Simulation summary

With r2SCAN+rVV10, we obtain for Cs2LaCuCl6 [No. 225] an energy separation between the two highest valence bands of 0.00 eV. Calculations on Ca2ZrSe4 [No. 55] with r2SCAN+rVV10 yield an energy separation between the two highest valence bands of 0.19 eV.